{"formula": "Sc₂O₂S(10-10) slab", "sg": "P6₃/mmc", "xc": "HSE06, with the vacuum from r2SCAN", "HSE06 depth of the valence band maximum below the vacuum level [eV]": 6.43, "EA (HSE06) [eV]": 3.24}
{"formula": "Ni2ZrAl", "sg": "P63/mmc", "case": "no spin", "xc": "DFT-r2SCAN", "density [g cm⁻³]": 6.80, "cohesion energy [eV per atom]": 5.26, "D(E_F) [per eV per atom]": 0.789}